First-principles data

At the GGA-PBEsol level, Al2In2GaAs5 in Pm shows a CBM effective mass of 0.04 m₀.

At the SCAN level, BaPbSr$_{2}$Hf$_{4}$O$_{12}$ in P4/mmm (remark: doubtful) shows a CBM effective mass of 0.84 m₀.

According to LAK, Mg4Sn2SiGeN8 in P1 has a CBM effective mass of 0.27 m₀.

According to PBE+D3(BJ), Sn$_{3}$Se$_{4}$S$_{2}$ in P-1 has a CBM effective mass of 0.30 m₀.

According to rev-vdW-DF2, Tl$_{4}$O$_{3}$ in P2$_{1}$/m has a CBM effective mass of 0.27 m₀.

According to WC, HfZr2TiO8 in C222 has a CBM effective mass of 0.78 m₀.

According to DFT-LDA, Ga$_{3}$Se$_{2}$S in Cm has a CBM effective mass of 0.11 m₀.

According to GGA-PBE, InGaAlAs$_{3}$ in P3m1 (remark: doubtful: the gap is so narrow that the bands may be inverted) has a CBM effective mass of 0.03 m₀.

At the WC level, Cd$_{2}$AlGa$_{3}$S$_{8}$ in C2 shows a CBM effective mass of 0.22 m₀.

At the r2SCAN+D3(BJ) level, MgCdSi$_{2}$As$_{4}$ in I-4 shows a CBM effective mass of 0.23 m₀.

According to GGA-PBEsol, MgZnSc4O8 in F-43m has a CBM effective mass of 0.55 m₀.

At the r²SCAN level, Hf$_{2}$ZrS$_{3}$Se$_{3}$ in Cm (remark: doubtful) shows a CBM effective mass of 0.54 m₀.